Calculated properties

Task: estimate the r2SCAN meta-GGA result for a Ga atom (bonded to 4 O; 2.80 Å from the defect) at interstitial H (charge +1; as a hydroxyl; nearest metals In at 2.6 Å, In at 2.6 Å, Ga at 2.8 Å, Zn at 3.1 Å and In at 3.1 Å) in low-density non-crystalline InGaZnO4 (mass density 5.53 g/cm³) (remark: such values missed their lab check; a learned potential made the glass; includes a lasting rearrangement of the glass).
Answer: quadrupole coupling C_Q of ⁷¹Ga -20.0 MHz and field-gradient asymmetry η 0.62